Relaxed structures from a DFT study of interstitial O near the interface of HfO2/SiO2 on Si(001)

They can include metastable forms and reference structures, such as a clean host or a free molecule. Learned potentials proposed many of the starting structures, and made any amorphous part.

A periodic cell (H4Hf33O131Si122, charge -2), relaxed in r2SCAN:
290
Lattice="10.8885 0 0 0 10.8885 0 1.0762 -0.3654 37.9438" pbc="T T T"
O 2.866 2.736 0.166
O 8.323 8.122 0.209
Si 9.479 9.266 0.232
Si 4.051 3.857 0.253
Si 2.024 7.051 0.329
Si 1.604 1.733 0.402
Si 4.121 9.404 0.408
Si 7.523 1.791 0.536
Si 7.206 6.971 0.458
Si 9.194 3.576 0.585
Si 0.256 8.139 1.511
Si 2.837 0.058 1.607
Si 5.688 2.779 1.627
Si 8.499 0.019 1.691
Si 3.041 5.466 1.688
Si 5.645 8.193 1.724
Si 0.108 2.761 1.84
Si 8.311 5.383 1.77
Si 4.283 1.383 2.962
Si 1.571 4.162 3.046
Si 9.791 6.793 2.971
Si 1.534 9.525 2.977
Si 7.045 9.574 3.025
Si 6.933 4.102 3.137
Si 4.346 6.804 3.106
Si 9.787 1.294 3.179
Si 8.41 8.163 4.349
Si 5.636 0.024 4.367
Si 2.933 2.741 4.36
Si 8.351 2.704 4.425
Si 0.217 5.487 4.419
Si 2.915 8.186 4.369
Si 5.646 5.464 4.513
Si 0.26 10.83 4.475
Si 4.286 9.54 5.748
Si 1.607 1.369 5.771
Si 6.982 1.361 5.769
Si 4.252 4.082 5.79
Si 9.735 4.089 5.759
Si 1.568 6.843 5.767
Si 7.059 6.833 5.787
Si 9.736 9.494 5.782
Si 2.949 0.013 7.146
Si 8.36 -0.008 7.103
Si 0.21 2.721 7.119
Si 5.633 2.725 7.128
Si 8.39 5.444 7.149
Si 2.906 5.47 7.125
Si 5.659 8.185 7.125
Si 0.204 8.154 7.153
Si 4.308 1.374 8.515
Si 9.712 1.355 8.471
Si 1.555 4.109 8.481
Si 6.994 4.077 8.49
Si 4.289 6.807 8.487
Si 9.739 6.801 8.527
Si 1.566 9.525 8.492
Si 7.021 9.543 8.494
Si 11.051 -0.027 9.829
Si 8.336 2.697 9.849
Si 2.943 2.776 9.83
Si 5.684 0.017 9.864
Si 5.64 5.438 9.858
Si 11.087 5.431 9.879
Si 2.943 8.178 9.857
Si 8.36 8.171 9.867
Si 1.552 1.377 11.079
Si 9.671 4.072 11.196
Si 1.572 6.811 11.212
Si 6.981 6.812 11.216
Si 4.343 9.536 11.206
Si 7.012 1.348 11.29
Si 4.303 4.094 11.269
Si 9.694 9.527 11.264
Si 2.957 0.089 12.42
Si 11.043 2.643 12.444
Si 2.948 5.502 12.603
Si 8.325 5.453 12.571
Si 5.671 8.172 12.631
Si 11.094 8.159 12.577
Si 8.313 -0.054 12.7
Si 5.655 2.717 12.663
Si 1.508 4.037 13.718
Si 1.652 9.594 13.743
Si 9.764 1.306 13.939
Si 9.719 6.798 13.935
Si 4.258 1.317 13.969
Si 6.987 4.121 14.02
Si 4.241 6.905 14.04
Si 6.988 9.463 14.167
Si 2.582 2.525 15.104
Si 10.917 5.169 15.098
Si 0.535 0.15 15.181
Si 8.688 2.959 15.18
Si 3.26 8.75 15.216
Si 5.811 5.745 15.334
Si 5.077 10.384 15.253
Si 8.227 7.813 15.474
O 1.539 1.366 15.59
O 9.813 4.066 15.649
O 7.029 6.745 15.762
H 0.807 5.781 16.194
O 2.914 3.365 16.442
O 8.086 2.197 16.476
O 11.203 10.208 16.572
H 5.357 -0.088 16.656
O 5.04 5.396 16.717
O 2.465 8.589 16.66
O 8.928 8.046 16.93
Si 1.286 9.312 17.553
O 6.42 3.58 17.875
Si 7.783 2.709 17.998
Si 2.498 3.369 18.022
O 10.005 5.868 18.044
O 0.993 3.969 18.211
Si 5.244 4.656 18.151
Si 9.771 7.461 18.22
O 11.22 8.195 18.212
O 2.602 1.857 18.546
O 9.159 3.429 18.466
O 3.766 4.185 18.647
O 2.027 10.203 18.668
Si 10.403 4.459 18.795
O 7.336 1.446 18.856
O 5.844 5.613 19.294
Si 2.061 0.701 19.54
O 8.954 7.752 19.592
O 11.42 1.095 19.881
O 6.569 10.048 19.903
Si 7.463 0.5 20.159
O 9.059 0.181 20.262
O 10.506 4.659 20.36
Si 6.299 5.234 20.824
O 2.938 0.597 20.869
Si 10.282 0.932 20.998
O 7.71 4.506 21
Si 9.185 7.962 21.203
Hf 5.967 8.826 21.323
O 5.207 4.179 21.43
O 7.078 1.236 21.525
O 6.335 6.706 21.506
O 10.415 8.863 21.507
O 3.244 5.808 21.667
O 9.96 2.335 21.757
O 4.099 8.286 21.795
Hf 9.441 4.309 22.006
O 9.214 6.55 22.034
O 7.866 8.608 22.009
O 2.771 3.211 22.166
Si 3.837 4.41 22.225
O 1.52 7.679 22.208
O 10.756 0.187 22.357
Si 3.008 7.239 22.369
O 5.517 10.271 22.618
Hf 3.037 1.096 22.812
Hf 0.671 9.27 23.126
O 11.12 4.806 23.16
O 2.567 9.987 23.203
Hf 7.568 6.808 23.371
Hf 6.705 0.945 23.457
O 4.817 1.945 23.528
O 1.377 1.829 23.563
O 8.341 2.701 23.597
O 6.377 5.16 23.748
Hf 10.143 1.465 23.941
O 3.778 4.634 23.869
O 8.761 5.145 24.015
O 3.362 7.272 24.037
Hf 1.705 3.814 24.094
O 5.856 7.759 24.056
Hf 4.406 9.31 24.151
O 8.391 0.329 24.46
Hf 10.434 6.139 24.713
O 11.48 7.908 24.693
O 8.759 7.602 24.792
O 10.964 10.64 24.768
O 3.534 0.414 25.035
Hf 7.422 3.852 24.988
Hf 4.988 6.024 24.957
O 5.957 10.334 25.041
O 10.913 3.021 25.225
O 6.603 1.914 25.392
O 1.363 5.518 25.412
Hf 4.515 2.305 25.583
O 2.636 3.041 25.796
O 5.493 4.132 25.942
Hf 2.155 7.361 26.026
O 3.713 8.829 26.044
Hf 7.328 -0.053 26.324
O 6.743 6.304 26.269
O 3.741 6.092 26.508
O 8.913 9.627 26.54
O 9.819 6.036 26.599
Hf 10.703 10.469 26.738
Hf 8.365 7.636 26.804
O 7.958 3.822 26.919
O 1.348 9.133 26.933
Hf 3.116 10.587 26.915
O 1.524 0.856 27.005
O 9.872 1.435 26.976
Hf 0.93 2.775 27.081
O 4.541 1.193 27.32
O 6.715 8.985 27.461
Hf 6.514 5.002 27.886
O 7.229 1.167 27.995
O 1.921 6.895 28.073
O 10.015 7.875 28.136
O 10.377 3.912 28.17
Hf 8.841 2.514 28.299
O 2.241 3.835 28.279
O 4.898 3.831 28.532
Hf 3.424 5.516 28.484
O 8.047 6.167 28.583
Hf 9.986 5.859 28.758
O 5.231 6.562 28.774
O 2.824 9.734 28.889
O 10.672 10.336 28.874
Hf 0.863 8.511 28.993
Hf 5.58 1.9 29.067
Hf 5.848 8.515 29.209
O 0.895 1.929 29.406
O 7.271 3.441 29.372
O 5.416 10.597 29.57
O 3.734 1.556 29.899
Hf 2.368 3.013 30.15
O 9.219 1.852 30.221
O 11.126 6.902 30.169
O 7.405 8.313 30.292
O 2.908 5.16 30.37
Hf 10.895 0.506 30.548
Hf 3.639 10.414 30.509
O 9.553 4.635 30.762
O 4.528 8.578 30.88
O 0.926 9.365 30.903
O 5.867 2.476 31.213
Hf 7.918 3.208 31.326
O 1.955 0.846 31.606
O 1.092 3.718 31.66
Si 7.72 8.444 31.863
O 3.529 3.408 32.046
Si 10.599 4.504 31.974
O 7.106 4.91 32.056
Hf 11.171 7.86 32.099
O 2.427 7.227 32.221
O 9.177 7.88 32.158
O 9.894 0.12 32.276
O 7.462 9.977 32.309
Hf 2.533 5.199 32.421
Si 4.845 2.6 32.468
O 7.825 1.734 32.661
O 11.24 5.817 32.662
O 6.539 7.592 32.688
O 3.23 9.84 32.718
Si 8.422 0.264 32.904
O 4.256 1.137 32.898
O 4.763 5.952 32.913
Hf 4.107 7.971 32.856
Si 2.75 0.471 32.982
Si 6.41 5.948 33.035
O 9.82 3.576 33.096
O 5.447 3.311 33.827
O 11.215 8.727 33.917
O 1.936 0.78 34.318
O 2.477 5.212 34.406
O 8.283 0.065 34.541
O 7.218 5.859 34.47
Si 10.011 3.439 34.732
O 3.481 7.64 34.779
O 11.533 2.892 35.118
O 8.827 2.508 35.298
Si 5.129 2.796 35.34
O 9.651 4.906 35.312
O 9.299 7.46 35.257
Si 10.797 8.138 35.334
Si 1.975 1.952 35.434
O 3.506 2.532 35.359
Si 8.504 6.063 35.44
Si 2.506 6.486 35.386
Si 7.833 1.243 35.536
O 6.221 1.579 35.526
O 11.889 7.013 35.74
O 5.45 3.799 36.605
O 10.818 9.223 36.596
O 1.878 1.255 36.909
O 2.926 5.904 36.87
O 7.86 6.01 36.948
O 8.156 0.766 37.051
H 10.782 3.65 37.219
H 5.851 9.618 37.151
O 4.107 7.912 37.89

A periodic cell (H4Hf33O131Si122, charge -2), relaxed in r2SCAN:
290
Lattice="10.8885 0 0 0 10.8885 0 1.0762 -0.3654 37.9438" pbc="T T T"
O 2.924 2.704 0.217
O 8.367 8.099 0.196
Si 9.513 9.252 0.206
Si 4.098 3.836 0.286
Si 2.036 7.016 0.338
Si 7.247 6.949 0.441
Si 4.147 9.357 0.4
Si 1.66 1.706 0.458
Si 7.575 1.78 0.53
Si 9.245 3.56 0.604
Si 0.284 8.127 1.508
Si 2.885 0.015 1.621
Si 5.739 2.752 1.636
Si 8.539 -0.004 1.679
Si 3.071 5.444 1.7
Si 5.684 8.164 1.715
Si 8.346 5.365 1.77
Si 0.151 2.741 1.87
Si 4.333 1.349 2.963
Si 9.827 6.774 2.967
Si 1.571 9.494 2.982
Si 7.085 9.548 3.014
Si 1.613 4.14 3.063
Si 6.977 4.078 3.141
Si 4.386 6.78 3.106
Si 9.822 1.262 3.182
Si 8.446 8.138 4.343
Si 5.68 -0.008 4.366
Si 2.977 2.707 4.358
Si 8.39 2.676 4.425
Si 0.253 5.467 4.42
Si 2.953 8.157 4.37
Si 5.683 5.435 4.512
Si 0.297 10.801 4.475
Si 4.327 9.51 5.744
Si 1.649 1.338 5.766
Si 7.023 1.331 5.766
Si 4.293 4.047 5.787
Si 9.776 4.061 5.755
Si 1.607 6.814 5.767
Si 7.098 6.804 5.78
Si 9.774 9.463 5.777
Si 2.988 -0.019 7.141
Si 8.4 -0.04 7.096
Si 0.252 2.692 7.11
Si 5.672 2.689 7.124
Si 2.946 5.435 7.116
Si 8.428 5.413 7.143
Si 0.241 8.123 7.148
Si 5.698 8.152 7.117
Si 4.35 1.336 8.511
Si 9.754 1.323 8.457
Si 7.032 4.045 8.479
Si 1.598 4.075 8.471
Si 4.328 6.771 8.476
Si 9.777 6.768 8.521
Si 1.607 9.49 8.483
Si 7.063 9.507 8.484
Si 11.09 -0.063 9.812
Si 2.989 2.745 9.818
Si 8.374 2.662 9.829
Si 5.679 5.405 9.847
Si 2.982 8.137 9.846
Si 5.721 -0.032 9.857
Si 11.133 5.4 9.865
Si 8.394 8.134 9.861
Si 1.599 1.336 11.051
Si 9.71 4.042 11.165
Si 1.617 6.773 11.207
Si 7.012 6.778 11.214
Si 4.387 9.476 11.202
Si 9.736 9.49 11.247
Si 7.051 1.309 11.264
Si 4.344 4.067 11.26
Si 3.002 0.042 12.387
Si 11.084 2.609 12.393
Si 8.37 5.421 12.548
Si 5.7 2.679 12.634
Si 2.995 5.473 12.607
Si 11.135 8.123 12.563
Si 8.348 -0.096 12.672
Si 5.694 8.107 12.66
Si 1.541 3.994 13.675
Si 1.704 9.554 13.718
Si 4.303 1.274 13.925
Si 9.806 1.278 13.877
Si 9.753 6.768 13.921
Si 7.04 4.077 13.983
Si 4.27 6.838 14.114
Si 7.027 9.429 14.152
Si 2.624 2.476 15.042
Si 0.562 0.126 15.113
Si 8.746 2.92 15.132
Si 10.964 5.133 15.058
Si 3.303 8.751 15.231
Si 5.127 10.366 15.233
Si 5.877 5.64 15.366
Si 8.248 7.778 15.458
O 1.576 1.329 15.553
O 9.867 4.024 15.616
O 7.053 6.707 15.735
H 0.871 5.757 16.135
O 8.149 2.136 16.416
O 3.018 3.335 16.356
O 11.149 10.164 16.476
H 5.404 -0.088 16.631
O 2.519 8.705 16.692
O 5.284 5.163 16.794
O 8.908 8.001 16.937
Si 1.227 9.319 17.505
Si 2.543 3.321 17.917
O 10.029 5.79 17.942
Si 7.923 2.519 17.982
O 6.44 3.186 18.04
O 1.066 3.995 18.057
O 11.25 8.097 18.088
Si 5.369 4.387 18.221
Si 9.809 7.373 18.157
O 2.445 1.797 18.378
O 9.218 3.395 18.406
O 3.833 4.018 18.634
Si 10.48 4.399 18.678
O 1.721 10.245 18.709
O 7.833 1.163 18.805
O 5.998 5.298 19.385
Si 1.815 0.792 19.476
O 9.094 7.582 19.596
O 11.207 1.352 19.867
O 6.784 9.957 19.943
Si 7.573 0.462 20.244
O 10.664 4.571 20.249
O 2.734 0.727 20.762
O 9.06 0.203 20.871
Si 6.403 5.037 20.952
Si 10.4 1.012 21.246
O 7.855 4.418 21.238
Si 9.367 7.813 21.192
O 6.821 1.397 21.308
Hf 6.183 8.673 21.308
O 6.362 6.547 21.548
O 10.466 8.886 21.463
O 5.277 4.058 21.626
O 3.431 5.831 21.774
O 4.252 8.434 21.944
Hf 9.771 4.373 21.991
O 8.036 8.314 21.98
O 9.497 6.454 22.097
O 1.69 7.777 22.107
O 11.435 0.22 22.201
O 10.02 2.319 22.178
Si 3.919 4.406 22.418
Si 3.149 7.298 22.415
O 2.873 3.169 22.459
Hf 2.565 1.001 22.738
O 6.336 9.913 22.746
O 4.472 0.509 22.887
Hf 11.535 9.179 23.121
Hf 6.406 1.018 23.221
O 11.331 4.804 23.26
Hf 7.663 6.653 23.373
O 2.459 9.955 23.541
O 1.234 2.001 23.945
O 6.428 5.158 23.935
O 3.829 4.728 24.038
O 8.839 4.797 23.992
Hf 4.54 9.535 23.971
O 8.167 1.97 24.113
O 3.431 7.34 24.061
O 6.005 7.74 24.098
O 5.587 2.562 24.263
Hf 1.875 3.893 24.395
Hf 10.204 1.71 24.499
O 11.389 7.764 24.601
O 10.502 10.621 24.665
Hf 10.431 5.904 24.925
O 8.78 7.332 24.892
O 5.919 -0.175 25.028
Hf 7.252 3.616 25.024
Hf 5.066 6.171 25.07
O 3.433 0.915 25.186
O 10.873 3.456 25.533
O 1.478 5.632 25.53
Hf 2.18 7.547 25.893
O 3.705 9.086 25.875
Hf 4.567 2.364 26.036
O 2.674 3.198 26.202
O 5.466 4.296 26.239
O 8.381 9.802 26.276
O 6.643 6.478 26.449
O 9.553 1.426 26.602
O 6.723 2.009 26.558
O 3.769 6.359 26.564
O 1.222 9.266 26.698
Hf 10.329 10.349 26.728
Hf 2.837 -0.194 26.759
Hf 6.717 -0.155 26.839
O 1.136 0.919 26.801
O 8.007 4.1 26.844
Hf 8.248 7.724 26.836
O 9.973 6.138 26.868
Hf 0.878 2.867 27.33
O 4.581 0.84 27.498
O 6.46 8.873 27.638
O 9.909 8.499 27.773
Hf 6.443 5.063 27.937
Hf 8.447 2.426 27.998
O 1.946 7.204 28.025
O 10.116 3.704 28.269
O 1.853 4.295 28.434
Hf 3.243 5.756 28.459
O 7.256 0.792 28.625
O 8.034 6.27 28.617
O 4.445 3.498 28.739
O 2.627 9.871 28.733
Hf 9.885 5.649 28.816
O 5.189 6.438 28.896
Hf 11.657 8.658 28.863
O 10.639 10.582 28.867
Hf 5.466 1.664 29.29
O 1.174 2.017 29.327
O 7.104 3.456 29.279
Hf 5.699 8.418 29.44
O 5.207 10.422 29.761
O 10.905 7.04 29.944
Hf 2.663 3.197 30.047
O 3.663 1.41 30.146
O 9.237 1.978 30.102
O 3.008 5.391 30.411
O 7.347 8.316 30.381
Hf 10.85 0.796 30.468
Hf 3.286 10.274 30.527
O 9.549 4.617 30.817
O 1.143 9.297 30.802
O 4.246 8.421 30.902
Hf 7.9 3.221 31.215
O 5.888 2.387 31.294
O 1.189 3.768 31.526
O 1.836 0.763 31.725
Si 7.734 8.479 31.93
O 3.635 3.511 31.975
Si 10.68 4.472 31.954
O 7.076 4.919 32.007
Hf 11.196 7.901 32.04
O 9.922 0.105 32.152
O 9.199 7.917 32.168
Hf 2.571 5.257 32.409
O 2.38 7.279 32.385
O 7.481 10.017 32.36
Si 4.846 2.617 32.523
O 11.268 5.858 32.53
O 7.966 1.806 32.6
O 6.55 7.618 32.748
O 3.278 9.875 32.824
Si 8.495 0.307 32.86
O 4.166 1.248 33.048
O 4.77 5.984 32.955
Si 6.419 5.952 33.031
Hf 4.09 8.002 32.964
Si 2.713 0.489 33.055
O 10.034 3.554 33.142
O 5.457 3.352 33.863
O 11.207 8.742 33.869
O 1.92 0.77 34.415
O 2.458 5.194 34.404
O 7.268 5.822 34.441
O 8.4 0.148 34.504
Si 10.114 3.47 34.775
O 3.492 7.612 34.867
O 11.606 2.917 35.235
O 9.293 7.487 35.229
O 8.891 2.571 35.322
O 9.727 4.949 35.306
Si 10.797 8.153 35.293
O 3.552 2.523 35.442
Si 5.172 2.799 35.37
Si 8.54 6.066 35.419
Si 2.482 6.453 35.403
Si 7.915 1.289 35.524
O 6.298 1.604 35.512
Si 2.022 1.944 35.515
O 11.87 7.015 35.707
O 5.498 3.789 36.645
O 10.833 9.225 36.57
O 2.869 5.863 36.894
O 7.895 6.002 36.928
O 8.226 0.774 37.032
O 1.924 1.226 36.98
H 5.868 9.576 37.139
H 10.838 3.655 37.25
O 4.141 7.856 37.888

A periodic cell (H4Hf33O131Si122), relaxed in r2SCAN:
290
Lattice="10.8885 0 0 0 10.8885 0 1.0762 -0.3654 37.9438" pbc="T T T"
O 2.864 2.733 0.137
O 8.33 8.116 0.185
Si 9.472 9.274 0.246
Si 4.043 3.86 0.282
Si 1.602 1.736 0.41
Si 2.015 7.053 0.36
Si 4.116 9.39 0.399
Si 7.524 1.802 0.546
Si 7.213 6.974 0.486
Si 9.196 3.584 0.586
Si 0.255 8.154 1.525
Si 2.84 0.054 1.598
Si 5.689 2.784 1.637
Si 8.497 0.026 1.697
Si 3.039 5.471 1.709
Si 5.645 8.201 1.728
Si 0.112 2.772 1.842
Si 8.323 5.388 1.783
Si 4.286 1.381 2.96
Si 9.8 6.8 2.982
Si 1.544 9.535 2.983
Si 7.048 9.58 3.03
Si 6.942 4.106 3.144
Si 1.573 4.165 3.057
Si 4.356 6.81 3.114
Si 9.796 1.3 3.179
Si 5.644 0.033 4.369
Si 2.942 2.744 4.359
Si 8.363 2.711 4.428
Si 0.228 5.497 4.427
Si 2.926 8.195 4.372
Si 8.418 8.173 4.352
Si 5.66 5.472 4.518
Si 0.272 10.843 4.476
Si 4.3 9.548 5.749
Si 1.621 1.378 5.772
Si 6.995 1.368 5.769
Si 4.265 4.087 5.785
Si 9.747 4.097 5.761
Si 7.073 6.842 5.788
Si 1.583 6.852 5.769
Si 9.75 9.505 5.779
Si 2.966 0.025 7.145
Si 8.377 0.002 7.1
Si 0.23 2.734 7.118
Si 5.649 2.736 7.123
Si 2.926 5.479 7.12
Si 8.407 5.456 7.149
Si 0.22 8.166 7.148
Si 5.677 8.196 7.123
Si 4.329 1.385 8.51
Si 9.731 1.368 8.463
Si 1.578 4.122 8.477
Si 7.011 4.09 8.483
Si 4.311 6.815 8.481
Si 9.759 6.815 8.523
Si 1.585 9.535 8.485
Si 7.045 9.55 8.491
Si 11.071 -0.016 9.816
Si 8.358 2.715 9.836
Si 2.972 2.793 9.823
Si 2.967 8.188 9.845
Si 5.711 0.03 9.854
Si 5.665 5.453 9.853
Si 11.114 5.451 9.87
Si 8.382 8.18 9.869
Si 1.577 1.388 11.056
Si 9.693 4.097 11.177
Si 1.601 6.828 11.206
Si 7.007 6.818 11.222
Si 4.376 9.54 11.186
Si 7.041 1.365 11.274
Si 4.334 4.112 11.264
Si 9.721 9.541 11.257
Si 2.992 0.1 12.381
Si 11.065 2.665 12.404
Si 2.979 5.522 12.595
Si 8.36 5.466 12.579
Si 5.698 8.185 12.63
Si 11.126 8.179 12.571
Si 8.342 -0.034 12.684
Si 5.696 2.737 12.651
Si 1.529 4.048 13.68
Si 1.696 9.619 13.717
Si 4.294 1.323 13.923
Si 9.797 1.337 13.905
Si 9.754 6.824 13.94
Si 7.038 4.114 14.034
Si 4.272 6.915 14.048
Si 7.022 9.491 14.154
Si 2.627 2.534 15.037
Si 0.575 0.199 15.121
Si 10.953 5.179 15.071
Si 8.748 2.955 15.206
Si 3.3 8.785 15.198
Si 5.112 10.412 15.231
Si 5.877 5.761 15.309
Si 8.261 7.858 15.471
O 1.582 1.401 15.602
O 9.863 4.079 15.682
O 7.077 6.775 15.754
H 0.863 5.798 16.152
O 3.044 3.416 16.341
O 8.221 2.161 16.538
O 11.175 10.23 16.494
H 5.377 -0.049 16.636
O 5.171 5.392 16.729
O 2.504 8.676 16.662
O 8.907 8.096 16.976
Si 1.271 9.373 17.477
Si 2.61 3.425 17.899
O 6.478 3.476 17.893
Si 7.896 2.697 18.035
O 10.053 5.922 18.008
O 1.091 4.01 18.08
Si 5.353 4.614 18.123
Si 9.814 7.511 18.199
O 11.252 8.244 18.186
O 2.717 1.907 18.422
O 9.24 3.499 18.495
O 3.847 4.216 18.613
O 1.892 10.314 18.629
Si 10.521 4.503 18.658
O 7.558 1.522 19.064
O 6.006 5.516 19.299
Si 2.067 0.828 19.407
O 9.099 7.768 19.661
O 0.625 1.47 19.839
O 6.849 10.057 19.963
O 10.729 4.72 20.238
Si 7.703 0.516 20.313
O 9.318 0.262 20.446
O 2.934 0.607 20.742
Si 6.374 5.15 20.839
Si 10.543 1.093 21.059
O 7.819 4.506 21.156
Hf 6.059 8.759 21.209
Si 9.238 7.992 21.262
O 5.214 4.164 21.435
O 6.358 6.635 21.506
O 3.212 5.815 21.596
O 7.308 1.11 21.749
O 10.29 9.051 21.734
Hf 9.734 4.474 21.861
O 4.176 8.274 21.859
O 10.083 2.4 21.982
O 7.862 8.493 22.043
O 9.384 6.573 22.09
O 1.572 7.818 22.075
O 11.423 0.37 22.239
O 2.749 3.217 22.207
Si 3.814 4.423 22.175
Si 3.014 7.242 22.319
O 5.66 10.108 22.563
Hf 2.785 1.054 22.653
O 4.799 1.585 22.817
O 11.278 4.838 23.192
Hf 0.72 9.273 23.15
Hf 7.587 6.645 23.319
O 2.649 10.012 23.362
Hf 6.559 0.854 23.572
O 3.774 4.728 23.817
O 6.445 5.061 23.796
O 1.506 1.943 23.874
O 5.236 2.516 23.86
Hf 10.397 1.661 24.044
O 8.834 4.865 23.963
O 3.324 7.261 23.997
Hf 4.515 9.185 24.034
O 8.365 2.019 24.061
O 5.891 7.613 24.063
Hf 1.866 3.91 24.262
O 11.441 7.841 24.622
O 10.599 -0.22 24.677
Hf 10.387 6.033 24.775
O 8.711 7.44 24.804
O 6.157 10.169 24.93
Hf 7.43 3.618 24.975
Hf 5.022 5.966 24.977
O 3.734 0.632 25.171
O 10.927 3.187 25.341
O 1.359 5.55 25.511
O 6.576 1.643 25.722
O 5.575 4.108 25.898
O 3.684 8.846 25.936
O 2.705 3.114 25.985
Hf 2.138 7.395 25.962
Hf 4.575 2.288 26.116
O 6.67 6.287 26.347
O 3.732 6.099 26.514
O 8.581 9.755 26.515
O 9.765 6.014 26.65
Hf 6.776 -0.242 26.797
O 1.418 0.818 26.846
Hf 8.254 7.59 26.805
O 1.22 9.15 26.826
Hf 3.008 10.516 26.838
Hf 10.477 10.462 26.762
O 7.966 3.755 26.885
O 9.888 1.486 26.997
Hf 0.929 2.753 27.194
O 4.755 0.657 27.487
O 6.473 8.783 27.605
Hf 6.466 4.857 27.851
O 5.004 3.252 28.136
O 1.888 6.981 28.055
O 9.901 7.95 28.081
O 10.366 3.93 28.241
O 7.335 1.023 28.304
Hf 8.839 2.505 28.363
O 2.263 3.835 28.361
Hf 3.244 5.59 28.489
O 7.961 6.137 28.556
Hf 9.896 5.867 28.788
O 2.73 9.726 28.821
O 5.168 6.276 28.853
O 10.583 10.378 28.854
Hf 11.66 8.556 28.965
Hf 5.647 1.694 29.3
O 0.943 1.89 29.345
O 7.261 3.455 29.414
Hf 5.734 8.252 29.406
O 5.403 10.421 29.788
O 3.719 1.47 29.931
O 11.067 6.953 30.121
Hf 2.378 2.969 30.225
O 9.292 1.929 30.271
O 2.961 5.112 30.398
O 7.339 8.147 30.398
Hf 3.53 10.316 30.504
Hf 10.879 0.528 30.574
O 9.505 4.702 30.76
O 4.315 8.395 30.852
O 0.915 9.389 30.87
O 5.821 2.521 31.263
Hf 7.91 3.271 31.391
O 1.922 0.874 31.621
O 1.04 3.723 31.626
Si 10.559 4.523 31.962
Si 7.691 8.401 31.953
O 3.47 3.373 32.111
O 7.054 4.948 32.083
Hf 11.153 7.882 32.131
O 9.158 7.851 32.208
O 9.867 0.102 32.261
O 2.365 7.219 32.277
O 7.452 9.957 32.293
Si 4.811 2.604 32.544
Hf 2.493 5.195 32.464
O 7.797 1.714 32.604
O 11.215 5.829 32.635
O 3.201 9.843 32.682
O 6.477 7.606 32.789
Si 8.394 0.255 32.906
O 4.25 1.125 32.934
Si 2.739 0.482 32.997
O 4.706 5.95 32.954
Hf 4.039 7.955 32.956
O 9.758 3.594 33.063
Si 6.355 5.946 33.109
O 5.433 3.332 33.864
O 11.182 8.73 33.925
O 1.919 0.769 34.325
O 2.424 5.202 34.425
O 8.242 0.075 34.529
O 7.174 5.837 34.516
Si 9.975 3.441 34.723
O 3.401 7.625 34.814
O 11.498 2.879 35.066
O 8.775 2.516 35.246
O 9.247 7.47 35.238
O 3.475 2.546 35.34
O 9.631 4.915 35.278
Si 1.947 1.954 35.444
Si 5.102 2.804 35.387
Si 2.429 6.459 35.439
Si 10.743 8.145 35.354
O 6.188 1.576 35.53
Si 8.478 6.061 35.472
Si 7.8 1.247 35.551
O 11.811 6.988 35.727
O 5.435 3.815 36.623
O 10.798 9.232 36.593
O 1.856 1.269 36.911
O 2.861 5.894 36.902
O 8.161 0.781 37.047
O 7.864 5.994 36.974
H 5.842 9.597 37.133
H 10.762 3.646 37.204
O 4.112 7.888 37.867
